Formula; Space group; Method; Energy of mixing from Cd3HgSe3Te and Cd3HgS3Te in the Cm structure [meV/atom]
monoclinic ordered Cd0.75Hg0.25Se0.25S0.5Te0.25; Cm, no. 8; DFT-LDA; -0.106